1. CaSbF₅ in Cc: r2SCAN meta-GGA electronic permittivity 2.34, ionic permittivity 4.98, refractive index 1.53, birefringence 0.060, reflectance below the gap 0.044, electronic polarisability 8.58 Å³ per formula unit
2. Sc₅Sb₃S in P6₃/mcm: r2SCAN meta-GGA vibrational free energy (50 K) 32 meV/atom, vibrational free energy (100 K) 28 meV/atom, vibrational free energy (200 K) 10 meV/atom, vibrational free energy (298 K) -19 meV/atom, vibrational free energy (600 K) -150 meV/atom, vibrational free energy (1000 K) -383 meV/atom
3. SrCu₂(TeO₃)₂Cl₂ in P2₁: r2SCAN meta-GGA rms displacement at 298 K (O, a) 0.104 Å, rms displacement at 298 K (O, b) 0.116 Å, rms displacement at 298 K (O, c) 0.108 Å
4. CuMg2GaSe4 in I-42m: r2SCAN meta-GGA Frohlich coupling (hole) 0.99, Frohlich coupling (electron) 0.37
5. Li₂W₂O₇ in P1̄, T/K = 300: r2SCAN meta-GGA cubic forces at classical thermal displacements percent of harmonic 15, four phonon percent of heat carrying phonons scattering 7, tunnelling percent of conductivity 9
6. Ag3RuO4 in P4122: r2SCAN meta-GGA nearest neighbours (Ru–O) 1.92 Å, nearest neighbours (Ag–O) 2.13 Å
7. ZrCuGe₂ in P4/nmm: r2SCAN meta-GGA rms displacement at 298 K (Zr, c) 0.064 Å, rms displacement at 298 K (Zr, perpendicular to c) 0.064 Å, rms displacement at 298 K (Cu, c) 0.084 Å, rms displacement at 298 K (Cu, perpendicular to c) 0.082 Å, rms displacement at 298 K (Ge, c) 0.082 Å, rms displacement at 298 K (Ge, perpendicular to c) 0.071 Å
8. Cu2SiSe3 in Cc, electrons: HSE06 with spin–orbit coupling highest power factor over relaxation time (with a coefficient of at least 100 microvolt per K, 300 K) 1.6 ×10¹⁰ W/(m K² s), highest power factor over relaxation time (with a coefficient of at least 100 microvolt per K, 600 K) 12 ×10¹⁰ W/(m K² s)
9. Na₂Cu₄S₃ in C2/m, conduction electrons: r²SCAN with spin–orbit coupling (remark: The undoped crystal's own electrons and holes change the coefficient by 10 μV/K or more up to 10¹⁸ per cm³ at 300 K, up to 10²⁰ at 600 K and up to 10²⁰ at 900 K, and the second set's often at heavier doping and lower temperature too. Those values, of which some even have their sign reversed, hang on the gap, and on giving electrons and holes the same relaxation time. r2SCAN usually makes a gap too narrow. HSE06 gives these bands a gap of 0.78 eV) Seebeck coefficient at 300 K (doping 1e+18 per cm³) -83 μV/K, Seebeck coefficient at 300 K (doping 1e+19 per cm³) -190 μV/K, Seebeck coefficient at 300 K (doping 1e+20 per cm³) -82 μV/K, Seebeck coefficient at 300 K (doping 1e+21 per cm³) -34 μV/K
10. AgMnVO₄ in Pnma: r²SCAN+U vibrational free energy (50 K) 60 meV/atom, vibrational free energy (100 K) 57 meV/atom, vibrational free energy (200 K) 44 meV/atom, vibrational free energy (298 K) 22 meV/atom, vibrational free energy (600 K) -81 meV/atom, vibrational free energy (1000 K) -274 meV/atom
11. SrCa2SbN in P4/mmm: r2SCAN meta-GGA electron Frohlich coupling 0.826, electron polaron binding 29 meV, electron polaron mass 0.27 m_e, hole Frohlich coupling 0.836, hole polaron binding 30 meV, hole polaron mass 0.29 m_e
12. CrMoSe₄ in P6̄m2, T/K = 600: r²SCAN+rVV10 median free path (heat carriers) 46 nm, median speed (heat carriers) 2.7 km/s, median lifetime (heat carriers) 12 ps